Calculated properties

* Pd₂NiCo (P2/m): SevenNet-0 (machine-learned potential) alloy formation enthalpy from the R-3m parent compounds CoPd and NiPd 11.12 meV/atom